Calculated properties

Formula & Space group & System & Theory & Remark & Result \\
\hline
Cu₂CaO₃ & Pmmn & rhodium substituting for copper, dopant: Rh, 12.5% & HSEsol+SOC & - & near-Fermi-level density of states (DOS, window half-width ≈ 0.4 eV) 0.215 states/eV per atom \\
La2Te3MoO12 & Pnma & Sb substituting for Te (6-fold site), 1 in 12 & HLE17 & doubtful: differences from other cells or methods may come from unequal k-meshes, smearings or other settings & highest spin magnetic moment among all atomic sites 0.246 Bohr magnetons \\